Q: What does DFT-LDA give for Ag₂IrF₆ in #162 (remark: doubtful: it relaxed to a cell whose proportions differ from the given one's by over 8%)?
A: The formation enthalpy is -1.35 eV/atom.